DFT results

Calculations on Sc10Ag8TlCd [I4/mmm] with GGA-PBEsol yield a density of states within about 0.4 eV of the Fermi level of 1.006 states/eV per atom and an energy of mixing from Sc5Ag4Cd and Sc5Ag4Tl in the P4/mmm structure of -3.127 meV/atom.

Calculations on a neutral P-on-Pt antisite (next to 3 Sb) in La2Pt2SbP [P3m1] (24-atom cell) with LDA yield a density of states within about 0.4 eV of the Fermi level of 0.486 states/eV per atom.

Calculations on the neutral point defect v$_{Ca}$ (7-fold site) in hexagonal Ca$_{5}$Bi$_{3}$O$_{12}$ [P$\bar{6}$2m] (40-site supercell) with r²SCAN yield a density of states within about 0.4 eV of the Fermi level of 0.003 states/eV per atom.

With r2SCAN+rVV10, we obtain for tetragonal Sc$_{4}$CNO$_{2}$ [I4/mmm] a density of states within about 0.4 eV of the Fermi level of 0.187 states/eV per atom.

Calculations on tetragonal NbW$_{4}$Si$_{10}$ [I4/mmm] with r²SCAN yield a density of states within about 0.4 eV of the Fermi level of 0.169 states/eV per atom.

With r2SCAN+SOC, we obtain for Na substituting for Ta in theta-TaN [P-6m2] (1 in 18) a density of states within about 0.4 eV of the Fermi level of 0.204 states/eV per atom.

With r2SCAN+rVV10+SOC, we obtain for the neutral point defect v$_{Si}$ (next to 3 Hf and 6 Pd) in trigonal HfPdSi [P31m] (27-site supercell) (remark: doubtful: the average over energy may be far from the value at the Fermi level itself, and can even change the other way) a density of states within about 0.4 eV of the Fermi level of 0.368 states/eV per atom.

Calculations on the neutral point defect v$_{Pd}$ in cubic PdGeTe [P2$_{1}$3] (24-site supercell) with r²SCAN yield a density of states within about 0.4 eV of the Fermi level of 0.326 states/eV per atom.

Calculations on the neutral point defect Va$_{Ta}$ (next to 6 Ge, 7 Ta and 1 V) in orthorhombic Ta$_{9}$VGe$_{6}$ [Amm2] (32-site supercell) with r²SCAN yield a density of states within about 0.4 eV of the Fermi level of 0.505 states/eV per atom.

Calculations on the point defect Co$_{Rh}$ in orthorhombic SrRhAuGa$_{2}$ [Cmme] (1 out of 6) with r²SCAN yield a density of states within about 0.4 eV of the Fermi level of 0.400 states/eV per atom.

With GGA-PBEsol, we obtain for monoclinic Sn$_{3}$GeSi$_{6}$ [Cm] a density of states within about 0.4 eV of the Fermi level of 0.092 states/eV per atom.

With HISS, we obtain for the point defect P$_{C}$ (site 1 of 2) in Nb$_{4}$AlC$_{3}$ MAX phase (16.7% P doping) a density of states within about 0.4 eV of the Fermi level of 0.318 states/eV per atom.

Calculations on tetragonal Ti$_{2}$Si [I4/mcm] with r2SCAN+D3(BJ)-ATM yield a density of states within about 0.4 eV of the Fermi level of 0.546 states/eV per atom.

Calculations on tetragonal Cu$_{2}$PdCo$_{4}$Pt [P4/mmm] with LDA yield a density of states within about 0.4 eV of the Fermi level of 1.229 states/eV per atom, a spin polarisation near the Fermi level of -62.91 % and a largest spin moment on one atom of 1.668 μB.

With BLYP, we obtain for a neutral P vacancy in La8As3P3N [R-3m] (30-atom cell) a density of states within about 0.4 eV of the Fermi level of 0.697 states/eV per atom.

With r²SCAN, we obtain for tetragonal NbMnRu$_{2}$ [P4/mmm] a density of states within about 0.4 eV of the Fermi level of 0.526 states/eV per atom, a spin polarisation near the Fermi level of 56.77 % and a largest spin moment on one atom of 3.788 μB.

With GGA-PBEsol, we obtain for cubic Mg$_{6}$BiSbN [F$\bar{4}$3m] a density of states within about 0.4 eV of the Fermi level of 0.380 states/eV per atom and an energy of mixing from Mg6Bi2N and Mg6Sb2N in the Fm-3m structure of 2.823 meV/atom.

With r2SCAN+SOC, we obtain for Si substituting for As in La4Ge2As [I-42d] (1 in 4) a density of states within about 0.4 eV of the Fermi level of 0.672 states/eV per atom.

With HSE, we obtain for the neutral point defect Ge$_{Ni}$ in tetragonal Ni$_{2}$HfGe$_{2}$ [I4/mmm] (25-site supercell) a density of states within about 0.4 eV of the Fermi level of 0.262 states/eV per atom.

With GGA-PBEsol, we obtain for orthorhombic VW$_{3}$ [Immm] (remark: doubtful: the average over energy may be far from the value at the Fermi level itself, and can even change the other way) a density of states within about 0.4 eV of the Fermi level of 0.455 states/eV per atom.

With HISS, we obtain for a neutral Sc-on-Hf antisite (site 2 of 2) in Sc2Hf3NbN6 [C2/m] (36-atom cell) a density of states within about 0.4 eV of the Fermi level of 0.203 states/eV per atom.

Calculations on orthorhombic CaCoRuP$_{2}$ [F222] with r²SCAN yield a density of states within about 0.4 eV of the Fermi level of 0.411 states/eV per atom.

With HSE, we obtain for Si substituting for Ge in Pd6Ge2As [P31m] (1 in 12) a density of states within about 0.4 eV of the Fermi level of 0.189 states/eV per atom.

Calculations on Li substituting for Pd (site 2 of 3) in Y2Pd4CuGa3 [C222] (1 in 12) with r²SCAN yield a density of states within about 0.4 eV of the Fermi level of 0.506 states/eV per atom.